Calculated properties

Compound	Symmetry	System	Functional	Remark	Eb of interstitial B to the vacancy (no ZPE, Eb > 0 for attraction) [eV]	Eb(B–vacancy) for interstitial B (positive = bound, incl. r²SCAN ZPE) [eV]
MoP	P-6m2	B trapped at a vacancy of Mo, B next to 3 P and 3 Mo	r2SCAN+rVV10 on rescaled r2SCAN geometries	not checked against measurements	0.82	0.82